Simulation summary

r²SCAN-D4/SMD//B3LYP-D4 with 12 explicit outer waters predicts that the reaction [Ru(H<sub>2</sub>O)<sub>6</sub>]³⁺ + CN⁻ ⇌ [Ru(CN)(H<sub>2</sub>O)<sub>5</sub>]²⁺ + H<sub>2</sub>O in aqueous solution (ligand, in any protonation state: cyanide) (remark: the same calculation in ωB97M-V/SMD missed its lab check; the method's mean absolute error on like measurements is 1.9 log units) has a log10 of the binding constant at 25 °C of 28.1.

PBE0-D3(BJ)/SMD//B3LYP-D4 with no outer waters gives the aqueous-phase conversion of [Al(H<sub>2</sub>O)<sub>6</sub>]³⁺ to [Al(H<sub>2</sub>P<sub>2</sub>O<sub>7</sub>)(H<sub>2</sub>O)<sub>5</sub>]⁺ by uptake of H<sub>2</sub>P<sub>2</sub>O<sub>7</sub>²⁻ and loss of H<sub>2</sub>O (ligand, in any protonation state: pyrophosphate) (remark: the same calculation in ωB97M-V/SMD missed its lab check; the method's mean absolute error on like measurements is 8.8 log units) a log10 of the binding constant at 25 °C of 19.1.